{"compound": "Co4NiSi10", "space_group": "I4/mmm", "system": "-2% biaxial strain in the (110) plane", "method": "DFT-PBEsol", "strain energy [meV per atom]": 6.938, "mean in-plane normal stress in the tension-positive convention [GPa]": -4.509}
{"compound": "L11 PtPd", "system": "(0001) plane strained biaxially by -2%", "method": "PET-OMat-S (machine-learned potential)", "strain energy [meV per atom]": 13.35, "mean in-plane normal stress in the tension-positive convention [GPa]": -7.325}
{"compound": "phoenicochroite (CrPb2O5)", "system": "+1.6% uniaxial deformation along [100], cell otherwise fixed", "method": "DFT (LDA)", "strain energy [meV per atom]": 1.268, "uniaxial stress (tension positive) [GPa]": 1.597}
{"compound": "monoclinic SnSi2O6", "space_group": "No. 5", "system": "sheared by +1.8% between the [001] and [010] axes", "method": "DFT-PBE", "strain energy [meV per atom]": 0.266, "shear component of the stress tensor [GPa]": 0.337}
{"compound": "rhombohedral KLi6BiO6", "space_group": "No. 166", "system": "+1.5% uniaxial deformation along [1-100], cell otherwise fixed", "method": "PET-OMAD-S+D3(BJ) (machine-learned potential)", "strain energy [meV per atom]": 1.047, "uniaxial stress (tension positive) [GPa]": 2.159}
{"compound": "rhombohedral GaAlO3", "space_group": "No. 146", "system": "+3% biaxial strain in (0001), no Poisson relaxation", "method": "PET-OMat-S (machine-learned potential)", "strain energy [meV per atom]": 25.79, "mean in-plane normal stress in the tension-positive convention [GPa]": 13.07}
{"compound": "orthorhombic Sn2GeSiO8", "space_group": "No. 35", "system": "-4.5% uniaxial strain parallel to [001]", "method": "SevenNet-0 (machine-learned potential)", "strain energy [meV per atom]": 25.17, "uniaxial stress (tension positive) [GPa]": -17.32}
{"compound": "rhombohedral Bi8Te9", "space_group": "No. 166", "system": "(0001) plane strained biaxially by +0.75%", "method": "PET-MAD-S 1.6+D3(BJ) (machine-learned potential)", "strain energy [meV per atom]": 0.544, "mean in-plane normal stress in the tension-positive convention [GPa]": 0.340}
{"compound": "trigonal Bi5AsSe3Te3", "space_group": "No. 156", "system": "(0001) plane strained biaxially by +1%", "method": "GFN1-xTB (tight binding)", "strain energy [meV per atom]": 1.075, "mean in-plane normal stress in the tension-positive convention [GPa]": 0.626}
{"compound": "HfMgZn4", "space_group": "Pmma", "system": "-0.75% biaxial strain in the (001) plane", "method": "PET-MAD-S 1.6 (machine-learned potential)", "strain energy [meV per atom]": 0.834, "mean in-plane normal stress in the tension-positive convention [GPa]": -1.137}
{"compound": "orthorhombic ScTaO4", "space_group": "No. 36", "system": "(100) plane strained biaxially by -0.8%", "method": "SevenNet-l3i5 (machine-learned potential)", "strain energy [meV per atom]": 1.073, "mean in-plane normal stress in the tension-positive convention [GPa]": -1.633}
{"compound": "stannite Cu2HgGeS4", "system": "(001) plane strained biaxially by +1%", "method": "DFT-PBEsol", "strain energy [meV per atom]": 0.875, "mean in-plane normal stress in the tension-positive convention [GPa]": 0.784}
{"compound": "Au", "space_group": "Fm-3m", "system": "-2.25% biaxial strain in the (001) plane", "method": "DFT-r2SCAN", "remark": "doubtful", "strain energy [meV per atom]": 4.244}
{"compound": "Pb3ZrTi2O9", "space_group": "P4mm", "system": "-1% biaxial strain in the (001) plane", "method": "DFT-PBEsol", "strain energy [meV per atom]": 1.281, "mean in-plane normal stress in the tension-positive convention [GPa]": -1.519}
{"compound": "tetragonal BaFe2As2", "system": "+1.6% uniaxial strain parallel to [001]", "method": "PET-OMat-S (machine-learned potential)", "strain energy [meV per atom]": 0.703, "uniaxial stress (tension positive) [GPa]": 0.541}
{"compound": "wurtzite InAs", "system": "(11-20) plane strained biaxially by +0.5%", "method": "GFN1-xTB (tight binding)", "strain energy [meV per atom]": 0.317, "mean in-plane normal stress in the tension-positive convention [GPa]": 0.376}
{"compound": "GaAl4P5", "space_group": "I-4m2", "system": "-0.5% biaxial strain in the (001) plane", "method": "GFN1-xTB (tight binding)", "strain energy [meV per atom]": 0.346, "mean in-plane normal stress in the tension-positive convention [GPa]": -0.519}
{"compound": "rhombohedral MgZnHg6SeSTe6", "space_group": "No. 160", "system": "(0001) plane strained biaxially by +0.75%", "method": "DFT-PBEsol", "strain energy [meV per atom]": 0.726, "mean in-plane normal stress in the tension-positive convention [GPa]": 0.519}
{"compound": "cubic MgZnAl4O8", "space_group": "No. 216", "system": "(001) plane strained biaxially by +1.2%", "method": "DFT-PBE", "strain energy [meV per atom]": 2.063, "mean in-plane normal stress in the tension-positive convention [GPa]": 2.936}
{"compound": "defect chalcopyrite ZnIn2Te4", "system": "(001) plane strained biaxially by +1.6%", "method": "DFT-PBE", "strain energy [meV per atom]": 1.989, "mean in-plane normal stress in the tension-positive convention [GPa]": 0.567}
{"compound": "ZrNF", "space_group": "F-43m", "system": "-0.5% uniaxial strain along [001]", "method": "DFT-PBEsol", "strain energy [meV per atom]": 0.431, "uniaxial stress (tension positive) [GPa]": -2.008}
{"compound": "Ni3Zn2Al", "space_group": "P4/mmm", "system": "+2.4% uniaxial strain along [110], other dimensions held", "method": "PET-OMAD-S (machine-learned potential)", "strain energy [meV per atom]": 4.885, "uniaxial stress (tension positive) [GPa]": 5.614}
{"compound": "TiWO5", "space_group": "Pmn21", "system": "+2.25% shear strain between [010] and [001]", "method": "DFT-PBE", "strain energy [meV per atom]": 1.156, "shear component of the stress tensor [GPa]": 1.210}
{"compound": "monoclinic SnGeTe2", "space_group": "No. 8", "system": "(100) plane strained biaxially by -0.5%", "method": "PET-OMAD-S (machine-learned potential)", "strain energy [meV per atom]": 0.426, "mean in-plane normal stress in the tension-positive convention [GPa]": -0.245}